DFT results

We ran LAK on r²SCAN geometries on rutile GeO2 (P42/mnm) with Nb on 6.25% of the Ge sites (2.2×10²¹ cm⁻³) (periodic array of neutral dopants, at the undoped r2SCAN lattice, no spin-orbit coupling) (remark: not checked against measurements) and found that its centroid of the minority-spin Nb d resonance in the conduction band, measured from the valence band maximum is 4.73 eV, its bottom of the minority-spin niobium d level in the conduction band above the valence band edge is 4.41 eV, its top of the minority-spin-channel Nb d band inside the conduction band, referenced to the VBM is 4.99 eV, its degree of filling of the minority-spin niobium d impurity level lying in the conduction band is 0.0 % and its fraction on the niobium atom of the minority-spin Nb d level in the conduction band is 70 %.

We ran TASK on r²SCAN geometries on rutile GeO2 (P42/mnm) with Nb/(Nb+Ge) = 4.17% (1.5×10²¹ cm⁻³) (periodic array of neutral dopants, at the undoped r2SCAN lattice, no spin-orbit coupling) (remark: not checked against measurements) and found that its centroid of the minority-spin Nb d resonance in the conduction band, measured from the valence band maximum is 5.15 eV, its bottom of the minority-spin niobium d level in the conduction band above the valence band edge is 4.77 eV, its top of the minority-spin-channel Nb d band inside the conduction band, referenced to the VBM is 5.45 eV, its degree of filling of the minority-spin niobium d impurity level lying in the conduction band is 0.0 % and its fraction on the niobium atom of the minority-spin Nb d level in the conduction band is 69 %.